DFT results

Within r²SCAN+D3(BJ)-ATM, a neutral Y-site vacancy in SnYLa2 (space group P4/mmm) (32-atom supercell, referenced to the pure elements) is found to have a defect formation energy of 1.2 eV.
Within DFT-LDA, a neutral Ga vacancy (site 1 of 3) in Ga3AlAsSb3 (space group P1) (32-atom cell, from the pure elements) (remark: doubtful: it includes the strain energy of another functional's geometry) is found to have a defect formation energy of 2.6 eV.
Within HSE06 hybrid DFT, a neutral Si-site vacancy (next to 3 C) in Si7C4Ge3 (space group R3) (42-atom supercell, referenced to the pure elements) (remark: doubtful: it includes the strain energy of another functional's geometry) is found to have a defect formation energy of 3.0 eV.
Within r²SCAN-L, a neutral Li-site vacancy in SrLi2SiO4 (space group I-42m) (32-atom supercell, referenced to the pure elements) (remark: doubtful: it includes the strain energy of another functional's geometry) is found to have a defect formation energy of 4.4 eV.
Within WC, neutral antisite In on the La sublattice (18-fold site) in In3Au8La3 (space group C2/m) (28-atom supercell, referenced to the pure elements) (remark: doubtful: it includes the strain energy of another functional's geometry) is found to have a defect formation energy of 2.6 eV.
Within DFT (PBEsol), a neutral C interstitial in Pd13Cu3 (space group Amm2) (32-atom cell, Pd-rich) is found to have a defect formation energy of 0.5 eV.
Within HSE06 hybrid DFT, a neutral Al-site vacancy in AlGa8Sc2 (space group P4/mmm) (44-atom supercell, referenced to the pure elements) (remark: doubtful: it includes the strain energy of another functional's geometry) is found to have a defect formation energy of 0.0 eV.
A neutral Sr-site vacancy (4-fold site) in GaAu2Sr5 (space group Fmmm) (32-atom supercell, referenced to the pure elements) was studied in PET-OMat-S (machine-learned potential), where its defect formation energy equals 0.6 eV.
Neutral antisite Pt on the Sn sublattice in SnPtRuSc (space group I-4m2) (32-atom supercell, referenced to the pure elements) was studied in MS1 (remark: doubtful: it includes the strain energy of another functional's geometry), where its defect formation energy equals 1.0 eV.
Within r2SCAN meta-GGA, a neutral Hg vacancy in HgZn2S2Te (space group P3m1) (24-atom cell, from the pure elements) (remark: doubtful) is found to have a defect formation energy of 1.9 eV.
Within BEEF-vdW, a neutral Cd-site vacancy (site 5 of 5) in ZnCd5S6 (space group Pm) (24-atom supercell, referenced to the pure elements) (remark: doubtful: it includes the strain energy of another functional's geometry) is found to have a defect formation energy of 3.7 eV.
Within r2SCAN meta-GGA, neutral antisite Mg on the Sr sublattice (8-fold site) in AlMg3Sr4 (space group P4/mmm) (32-atom supercell, referenced to the pure elements) is found to have a defect formation energy of 0.4 eV.